DFT results

crystal, case, theory, remark, critical defect density nc for a 10% loss of lattice thermal conductivity (LTC) at 300 K [per cm³], critical defect density nc for a 50% loss of lattice thermal conductivity (LTC) at 300 K [per cm³]
4H-SiC, "beryllium at the silicon position (Be_Si), 4H polytype, Si(h) site, q = -2, no phonon-carrier scattering, directionally averaged", PBEsol (partly with r²SCAN force constants) + T-matrix and Boltzmann transport, the same calculation in r2SCAN missed its lab check on dopants that give free carriers; the defect's scattering is probably a little low; the change in the bonds probably reaches beyond the atoms calculated, 3.4e+19, 5.6e+20